Calculated properties

Crystal; Case; Functional; H···O distance to the nearest acceptor that the O–H bond points toward [Å]; D···A distance (O–H···O, nearest acceptor faced by the bond) [Å]; O-H···O angle to the nearest acceptor that the O-H bond points toward [°]
monoclinic Ga2O3; complex formed by an oxygen interstitial and interstitial hydrogen, charge +1, at a 3-fold site of O, C1 symmetry, atom: the defect's H, with 1 O as neighbours; r²SCAN; 1.49; 2.4; 146